Simulation summary

We ran DFT-HSE06 on Co4Mn2Pd2Pt in C2/m and found that its total magnetic moment per atom is 1.86 μB/atom.

We ran r2SCAN+rVV10 on the (11-20) surface of CoOsF6 in R-3 (7.8 Å film) and found that its total magnetic moment per atom is 0.79 μB/atom.

We ran r2SCAN+rVV10 on a (110)-oriented surface of Cl6HgK2Mn in P-1 (thickness t = 3.6 Å) (remark: not the ground state) and found that its total magnetic moment per atom is 0.50 μB/atom.

When a (010)-oriented surface of MgO3V in Cmcm (thickness t = 10.1 Å) is calculated with DFT-HSE06, the total magnetic moment per atom is 0.20 μB/atom.

When Ca2MnO3 in Immm is calculated with DFT-PBEsol, the total magnetic moment per atom is 0.83 μB/atom.

We ran DFT-r2SCAN on a (11-20)-oriented surface of AlC2Cr4In in P-6m2 (thickness t = 7.2 Å) (remark: doubtful) and found that its total magnetic moment per atom is 0.79 μB/atom.

We ran DFT-r2SCAN on a (100)-oriented surface of O8Sc2V3 in C2/m (thickness t = 14.9 Å) and found that its total magnetic moment per atom is 0.38 μB/atom.

We ran HISS on a (100) film of Ni3Ru4 (approximately 8 Å thick, {221} in cubic notation, with iron replacing the outermost ruthenium) and found that its total magnetic moment per atom is 1.48 μB/atom.

We ran DFT-HSE06 on Co2Ni2Ru3 in Cm and found that its total magnetic moment per atom is 1.09 μB/atom.

In the lab, Fe5Ge3 (B8_2, P63/mmc) shows a saturation moment per atom of 1 μB (0 K). We ran DFT-r2SCAN on Fe5Ge3 in Im-3m and found that its total magnetic moment per atom is 1.40 μB/atom.

We ran DFT-HSE06 on a (11-20)-oriented surface of NiPt3 in R-3m (thickness t = 6.8 Å) and found that its total magnetic moment per atom is 0.44 μB/atom.

We ran r2SCAN+rVV10 on the (110) surface of CoAgCu4 in P4mm (7.3 Å film) and found that its total magnetic moment per atom is 0.31 μB/atom.

We ran DFT (LDA) on the (100) surface of Pd5Ni2 in I4/mmm (5.4 Å film) (remark: doubtful: the cells may differ in a second way, such as a distortion that only some of them made, so their differences needn't come from the stated change) and found that its total magnetic moment per atom is 0.38 μB/atom.

When a (100)-oriented surface of F4LiV in Cmmm (thickness t = 9.6 Å) is calculated with DFT (LDA), the total magnetic moment per atom is 0.33 μB/atom.

When MoSe8Ti2Zr in C2/m is calculated with DFT (LDA), the total magnetic moment per atom is 0.00 μB/atom.

We ran DFT-r2SCAN on the (110) surface of Co2PtCu2 in Immm (8.4 Å film) and found that its total magnetic moment per atom is 0.81 μB/atom.